[r²SCAN+rVV10] MgGeSb2 (space group I-42d), (110) surface, ending in Sb over MgGe: onset of empty surface states below the bulk CB edge = 0.41 eV, scalar surface stress ½ Tr f (positive if tensile) = 0.7 N/m
[r2SCAN meta-GGA] CuSnF6 (space group P-1), (10-1) surface, ending in half a plane of F over 2 F and CuSn: onset of empty surface states below the bulk CB edge = 0.58 eV, scalar surface stress ½ Tr f (positive if tensile) = 1.5 N/m
[r2SCAN meta-GGA] Sr4Ga(CN2)N3 (space group P21/c), (001) surface, ending in half a plane of Sr over half a plane of Sr, N, 2 N, Sr, SrGaCN, N, N, SrGaCN, Sr, 2 N, N and 2 Sr: onset of empty surface states below the bulk CB edge = 0.78 eV, scalar surface stress ½ Tr f (positive if tensile) = -0.1 N/m
[r²SCAN+rVV10] Sr3BiP (space group Pnma), (100) surface, ending in 2 Sr over Bi: onset of empty surface states below the bulk CB edge = 0.23 eV, scalar surface stress ½ Tr f (positive if tensile) = 0.0 N/m